Computed values

| compound | functional | remark | result |
|---|---|---|---|
| tetragonal InGaP2 (100) [zincblende (110)]/tetragonal ZnGeAs2 (110) interface | r²SCAN+rVV10 with dielectric-dependent hybrid r²SCAN band edges | not checked against measurements | valence band offset (InGaP2 relative to ZnGeAs2) -0.48 eV; conduction band offset (InGaP2 relative to ZnGeAs2) 0.44 eV |
| Al3Sc (111) bonded to BeAl2O4 (101) | r²SCAN+rVV10 | this method failed a lab check: a work of adhesion's change between two substrates | work of separation 1.37 J m-2; W_adh (upper limit 2 × metal surface energy) 1.37 J m-2; contact angle θ 95 ° |